Simulation summary

Ag substituting for Al at the Σ3 (112)[1-10] symmetric tilt grain boundary in CsCl-type RhAl, most stable site, one solute atom per 0.87 nm²
functional: r2SCAN meta-GGA
solute-to-nearest-Al distance for the Ag solute: 2.48 Å
solute-to-nearest-Rh distance for the Ag solute: 2.68 Å
QTAIM charge of the Ag solute: -0.33 e
site volume of the Ag solute from Voronoi tessellation: 14.7 Å^3